Computed values

[TASK] tetragonal hafnium(IV) silicate [I4_1/a], constrained to the HfGeO4 lattice: calculated bandgap energy = 6.0 eV [lab value: unstrained HfSiO4 (amorphous): band gap = 6.0 eV]
[hybrid DFT (HSE06)] triclinic Ti8Al2BiSb [P-1]: calculated bandgap energy = 0.0 eV
[hybrid DFT (HSE06)] trigonal ZrMoC [P31m], constrained to the TiMoC lattice: calculated bandgap energy = 0.0 eV
[TM] Ta2NbSnS8 [Pmm2]: calculated bandgap energy = 0.0 eV
[hybrid DFT (HSE06)] trigonal InGa2PSb2 [P3m1], constrained to the InGa2PAs2 lattice: calculated bandgap energy = 0.0 eV
[B3PW91] monoclinic ordered CsIn0.5Ga0.5Se2 [C2]: calculated bandgap energy = 3.6 eV
[vdW-DF-cx] tetragonal ordered Cd0.5Zn0.5S [I-42d], constrained to the MgZnS2 lattice: calculated bandgap energy = 1.6 eV
[hybrid DFT (HSE06)] Ga4AlN5 [I-4m2], at 4 GPa: calculated bandgap energy = 3.6 eV [lab value: Al0.2Ga0.8N (alloy, P63mc): optical gap = 3.88 eV (film, 298 K, n-type, on sapphire, transmission cut-off near 320 nm, optical transmission)]